formula  symmetry  case  functional  result
ordered AlSb$_{0.5}$P$_{0.5}$  P$\bar{4}$m2  temperature: 300, grain: 20  r2SCAN  lattice thermal conductivity in its best direction at 300 K by the Boltzmann equation in r2SCAN 49.78 W/(m K); mean lattice thermal conductivity with one isotope of each element at 300 K by the Boltzmann equation in r2SCAN 45.65 W/(m K); share of the heat-carrying phonons' scattering that is by four-phonon collisions at 300 K by the Boltzmann equation in r2SCAN 10.4 %; free path beyond which half of the heat is carried at 300 K by the Boltzmann equation in r2SCAN 294.2 nm; lattice thermal conductivity along a at 300 K by the Boltzmann equation in r2SCAN 49.78 W/(m K); lattice thermal conductivity along b at 300 K by the Boltzmann equation in r2SCAN 49.78 W/(m K)
AgLi$_{3}$S$_{2}$  Ibam  -  r2SCAN+rVV10  lattice thermal conductivity in its best direction at 300 K by the Boltzmann equation in r2SCAN 3.51 W/(m K)